Computed values

Within a mean-field microkinetic model on optB88-vdW//rev-vdW-DF2 (worse than guessing on published processes), thermal ALD of TiN on N/Ti-terminated TiN(100) from Ti(CH3)2Cp2, then H2, then NH3 (doses: 10 Pa for 2 s then 100 Pa for 10 s then 100 Pa for 10 s, with 5 s purges) (remark: this model missed its lab check; the model lacks some of a nitride's states, so a lack of growth may be false; the model has no sink for the precursor's carbon, so any that stays limits growth; self-limited growth) is found to have a net N deposition per ALD cycle at 300 °C of 0.53 atoms/nm² and a net Ti deposition per ALD cycle at 300 °C of 0.53 atoms/nm².